DFT results

C6H8CuN10O2 (space group P21/c) by r²SCAN+rVV10 shifted to the HSE06 gap -> refractive index at long wavelengths 1.71, electronic permittivity 2.93, refractive index at 589 nm 1.73, birefringence at long wavelengths 0.136, birefringence at 589 nm 0.139, Abbe number 44
C16H14 (space group C2/c, #15) by r²SCAN+rVV10 -> electron mass (at 3° from the normal to the ab plane) 0.79 m_e, electron mass (along b) 1.3 m_e, electron mass (at 3° from a) 1.4 m_e
ZrPd3 (space group P63/mmc, #194) by DFT (r2SCAN) -> reflectance (450 nm) 57 %, reflectance (550 nm) 61 %, reflectance (633 nm) 51 %, reflectance (650 nm) 50 %
NaTl-type LiZn (space group Fd-3m) by DFT (r2SCAN) -> energy of formation -0.21 eV per atom
PbSnTe2 (space group R-3m, #166) by r²SCAN+rVV10 -> field gradient Vzz (Pb) -0.90 ×10²¹ V/m², field gradient's asymmetry (Pb) 0.00, field gradient Vzz (Sn) 0.34 ×10²¹ V/m², field gradient's asymmetry (Sn) 0.00, field gradient Vzz (Te) -0.22 ×10²¹ V/m², field gradient's asymmetry (Te) 0.00
TaFeNiIr (space group Pmmm, #47) by DFT (r2SCAN) -> mean Bader basin volume (Ta) 12.4 Å³, mean Bader basin volume (Fe) 11.0 Å³, mean Bader basin volume (Ni) 11.6 Å³, mean Bader basin volume (Ir) 18.3 Å³
SrCuIn4 (space group Cmcm) by DFT (r2SCAN) -> states at the Fermi level per eV per atom of its element (Sr 4d) 0.31, states at the Fermi level per eV per atom of its element (Cu 3d) 0.067, states at the Fermi level per eV per atom of its element (In 5s) 0.082, states at the Fermi level per eV per atom of its element (In 5p) 0.24
Sr2Sn2As2P (space group C2/m, #12) by r²SCAN+rVV10 -> states at the Fermi level per eV per atom of its element (Sr 4d) 0.088, states at the Fermi level per eV per atom of its element (Sn 5s) 0.12, states at the Fermi level per eV per atom of its element (Sn 5p) 0.18, states at the Fermi level per eV per atom of its element (As 4s) 0.012, states at the Fermi level per eV per atom of its element (As 4p) 0.19, states at the Fermi level per eV per atom of its element (P 3p) 0.077